We ran r2SCAN+rVV10 on a rutile cell of 16 TiO$_{2}$ formula units in which 3 P and 1 Li occupy Ti sites (lowest arrangement found, stress-free, space group P1) (remark: not checked against measurements; the rutile cell can't hold a distortion that may lower it) and found that its mean bond distance around Ti is 1.926 angstrom, its shortest Ti–ligand distance is 1.769 angstrom, its effective coordination number of Ti is 5.3, its max. Ti displacement from ideal site is 0.29 angstrom, its mean bond distance around Li is 2.073 angstrom and its shortest Li–ligand distance is 1.978 angstrom.